Calculated properties

formula	case	functional	remark	result
amorphous In2O3	O atom (bonded to 4 In; 3.37 Å from the defect) at an O vacancy (charge 0; the missing O was bonded to 4 In; nearest metals In at 1.6 Å, In at 1.8 Å, In at 2.4 Å, In at 2.5 Å and In at 3.7 Å)	LAK on r2SCAN geometries	such values missed their lab check; a learned potential made the glass	NQCC C_Q for ¹⁷O 2.43 MHz
glassy InGaZnO4	O atom (bonded to 1 In, 1 Ga and 1 Zn; 3.32 Å from the defect) at an O vacancy (charge +2; the missing O was bonded to 2 Ga and 1 Zn; nearest metals Ga at 2.1 Å, Zn at 2.2 Å, Ga at 2.6 Å, Zn at 3.0 Å and In at 3.2 Å)	LAK on r2SCAN geometries	such values missed their lab check; a learned potential made the glass	NQCC C_Q for ¹⁷O 5.04 MHz
glassy Ga2O3	O atom (bonded to 3 Ga at 1.82 to 1.96 Å), pristine structure from quench run 3	HSE06 on r2SCAN geometries	such values missed their lab check; a learned potential made the glass	NQCC C_Q for ¹⁷O 5.08 MHz
a-InGaZnO (In:Ga:Zn = 2:1:1)	O atom (bonded to 4 In at 2.07 to 2.39 Å), pristine structure from quench run 2	r2SCAN with semicore states	such values missed their lab check; a learned potential made the glass	NQCC C_Q for ¹⁷O -4.28 MHz
a-InGaZnO (In:Ga:Zn = 1:2:1)	O atom (neighbours Ga at 1.89 Å (which has 4 O), Zn at 1.99 Å (4 O), Ga at 1.99 Å (4 O), In at 2.29 Å (5 O); 2.43 Å from the defect) at interstitial H (charge -1; as H on metal; nearest metals Ga at 1.7 Å, In at 2.1 Å, In at 2.4 Å, Zn at 2.8 Å and In at 3.0 Å)	r²SCAN	such values missed their lab check; a learned potential made the glass; usually not the lowest form at this charge; includes a lasting rearrangement of the glass	NQCC C_Q for ¹⁷O -2.93 MHz; quadrupolar asymmetry parameter ηQ 0.46
a-InGaZnO (In:Ga:Zn = 5:1:6)	O atom (bonded to 3 In and 1 Ga at 1.86 to 2.35 Å), pristine structure from quench run 2	LAK on r2SCAN geometries	such values missed their lab check; a learned potential made the glass	NQCC C_Q for ¹⁷O 2.94 MHz
amorphous In-Ga-Zn oxide (In:Ga:Zn = 10:1:1)	O atom (bonded to 3 In and 1 Zn; to 2 In and 1 Zn without the defect; 2.46 Å from the defect) at interstitial H (charge -1; as H on metal; nearest metals In at 1.9 Å, In at 2.0 Å, Ga at 2.8 Å, Ga at 3.0 Å and In at 3.1 Å)	HSE06 on r2SCAN geometries	such values missed their lab check; a learned potential made the glass; usually not the lowest form at this charge	NQCC C_Q for ¹⁷O -3.55 MHz
a-InGaZnO (In:Ga:Zn = 2:1:2)	O atom (bonded to 3 Zn at 1.90 to 1.94 Å), pristine structure from quench run 3	HSE06 on r2SCAN geometries	such values missed their lab check; a learned potential made the glass	NQCC C_Q for ¹⁷O 3.10 MHz
amorphous In-Ga-Zn oxide (In:Ga:Zn = 2:1:3)	O atom (bonded to 1 In and 3 Zn; 3.51 Å from the defect) at an O vacancy (charge +2; the missing O was bonded to 2 In, 1 Ga and 1 Zn; nearest metals In at 2.2 Å, Ga at 2.3 Å, In at 2.3 Å, Zn at 2.9 Å and Zn at 3.4 Å)	r²SCAN	such values missed their lab check; a learned potential made the glass; includes a lasting rearrangement of the glass	NQCC C_Q for ¹⁷O -1.79 MHz; quadrupolar asymmetry parameter ηQ 0.35
a-InGaZnO (In:Ga:Zn = 3:2:1)	O atom (bonded to 3 In and 1 Ga; 3.03 Å from the defect) at interstitial H (charge -1; as a hydroxyl; nearest metals Ga at 2.4 Å, Zn at 2.6 Å, In at 2.7 Å, Ga at 2.8 Å and In at 2.9 Å)	HSE06 on r2SCAN geometries	such values missed their lab check; a learned potential made the glass; it may ionize in a larger cell; metals trap two of the electrons, and in HSE06 such forms are almost never as stable as charge +1	NQCC C_Q for ¹⁷O -2.20 MHz
a-InGaZnO (In:Ga:Zn = 3:1:1)	O atom (bonded to 3 In and 1 Ga at 1.87 to 2.20 Å), pristine structure from quench run 2	HSE06 on r2SCAN geometries	such values missed their lab check; a learned potential made the glass	NQCC C_Q for ¹⁷O 2.56 MHz
a-InGaZnO (In:Ga:Zn = 4:1:1)	O atom (neighbours Ga at 1.86 Å (which has 4 O), Zn at 2.01 Å (4 O), In at 2.14 Å (5 O), In at 2.28 Å (5 O); 2.78 Å from the defect) at an O vacancy holding one H (charge +1; as H on metal; the missing O was bonded to 3 In and 1 Ga; nearest metals In at 2.2 Å, In at 2.2 Å, In at 2.3 Å, Ga at 2.4 Å and In at 3.1 Å)	r²SCAN	such values missed their lab check; a learned potential made the glass	NQCC C_Q for ¹⁷O -2.94 MHz; quadrupolar asymmetry parameter ηQ 0.60
a-InGaZnO (In:Ga:Zn = 4:2:3)	O atom (bonded to 2 In and 2 Zn; 3.49 Å from the defect) at interstitial H (charge +1; as a hydroxyl; nearest metals Ga at 2.5 Å, In at 2.5 Å, In at 2.6 Å, Ga at 2.7 Å and In at 2.8 Å)	HSE06 on r2SCAN geometries	such values missed their lab check; a learned potential made the glass	NQCC C_Q for ¹⁷O 3.29 MHz
amorphous ternary oxide containing indium and zinc in a mole ratio of 1 to 1	O atom (bonded to 1 In and 3 Zn; 2.89 Å from the defect) at interstitial H (charge +1; as a hydroxyl; nearest metals Zn at 2.5 Å, Zn at 2.5 Å, In at 2.8 Å, In at 2.9 Å and In at 3.1 Å)	HSE06 on r2SCAN geometries	such values missed their lab check; a learned potential made the glass	NQCC C_Q for ¹⁷O -1.84 MHz
a-InGaZnO (In:Ga:Zn = 1:3:6)	O atom (bonded to 1 In, 1 Ga and 1 Zn at 1.80 to 2.11 Å), pristine structure from quench run 1	r2SCAN with semicore states	such values missed their lab check; a learned potential made the glass	NQCC C_Q for ¹⁷O 5.73 MHz
a-InGaZnO (In:Ga:Zn = 1:1:4)	O atom (bonded to 1 In and 3 Zn at 1.91 to 2.18 Å), pristine structure from quench run 3	r²SCAN	such values missed their lab check; a learned potential made the glass	NQCC C_Q for ¹⁷O 2.04 MHz; quadrupolar asymmetry parameter ηQ 0.51
amorphous ternary oxide containing indium and zinc in a mole ratio of 1 to 3	O atom (bonded to 1 In and 3 Zn; to 1 In and 4 Zn without the defect; 2.80 Å from the defect) at an O vacancy holding one H (charge +1; as H on metal; the missing O was bonded to 2 In and 2 Zn; nearest metals Zn at 1.8 Å, In at 2.2 Å, In at 2.4 Å, Zn at 2.6 Å and Zn at 3.0 Å)	LAK on r2SCAN geometries	such values missed their lab check; a learned potential made the glass; the sign means little, as η is near 1	NQCC C_Q for ¹⁷O 3.52 MHz
a-InGaZnO (In:Ga:Zn = 2:2:1)	O atom (bonded to 2 In, 1 Ga and 1 Zn at 1.83 to 2.44 Å), pristine structure from quench run 1	HSE06 on r2SCAN geometries	such values missed their lab check; a learned potential made the glass	NQCC C_Q for ¹⁷O 3.07 MHz
amorphous Ga-Zn oxide (Ga:Zn = 1:1)	O atom (neighbours Zn at 1.82 Å (which has 3 O), Zn at 1.86 Å (4 O), Zn at 1.97 Å (4 O); 3.28 Å from the defect) at an O vacancy (charge 0; the missing O was bonded to 2 Ga and 2 Zn; nearest metals Ga at 1.4 Å, Ga at 1.6 Å, Zn at 2.3 Å, Zn at 2.8 Å and Zn at 2.9 Å)	HSE06 on r2SCAN geometries	such values missed their lab check; a learned potential made the glass; the sign means little, as η is near 1	NQCC C_Q for ¹⁷O 4.22 MHz; quadrupolar asymmetry parameter ηQ 0.84
amorphous ternary oxide containing gallium and zinc in a mole ratio of 1 to 2	O atom (bonded to 3 Ga; to 3 Ga and 1 Zn without the defect; 2.54 Å from the defect) at an O vacancy holding one H (charge -1; as H on metal; the missing O was bonded to 2 Ga and 1 Zn; nearest metals Ga at 1.6 Å, Ga at 1.7 Å, Zn at 2.1 Å, Zn at 2.6 Å and Zn at 3.5 Å)	LAK on r2SCAN geometries	such values missed their lab check; a learned potential made the glass; metals trap two of the electrons, and in HSE06 such forms are almost never as stable as charge +1	NQCC C_Q for ¹⁷O 5.05 MHz
amorphous In-Ga oxide (In:Ga = 1:5)	O atom (bonded to 1 In and 2 Ga; 3.76 Å from the defect) at an O vacancy holding two H (charge +2; as one H on metal and a hydroxyl; the missing O was bonded to 3 Ga; nearest metals Ga at 2.0 Å, Ga at 2.2 Å, Ga at 2.6 Å, Ga at 3.2 Å and Ga at 3.4 Å)	HSE06 on r2SCAN geometries	such values missed their lab check; a learned potential made the glass	NQCC C_Q for ¹⁷O 6.64 MHz
amorphous ternary oxide containing indium and zinc in a mole ratio of 1 to 5	O atom (bonded to 4 Zn at 1.94 to 2.05 Å), pristine structure from quench run 2	r2SCAN with semicore states	such values missed their lab check; a learned potential made the glass; the sign means little, as η is near 1	NQCC C_Q for ¹⁷O 2.05 MHz
amorphous In-Ga-Zn oxide (In:Ga:Zn = 1:1:2)	O atom (bonded to 1 Ga and 2 Zn; 1.70 Å from the defect) at an O vacancy holding two H (charge +2; as one H on metal and a hydroxyl; the missing O was bonded to 1 In and 3 Zn; nearest metals Zn at 2.0 Å, Zn at 2.0 Å, In at 2.1 Å, Zn at 2.4 Å and Zn at 3.6 Å)	LAK on r2SCAN geometries	such values missed their lab check; a learned potential made the glass	NQCC C_Q for ¹⁷O -4.65 MHz
a-InGaZnO (In:Ga:Zn = 1:4:1)	O atom (bonded to 1 In and 2 Ga; 3.20 Å from the defect) at an O vacancy (charge 0; the missing O was bonded to 3 Ga; nearest metals Ga at 1.5 Å, Ga at 1.7 Å, Ga at 2.3 Å, Ga at 3.1 Å and Zn at 3.1 Å)	r²SCAN	such values missed their lab check; a learned potential made the glass	NQCC C_Q for ¹⁷O 5.99 MHz; quadrupolar asymmetry parameter ηQ 0.45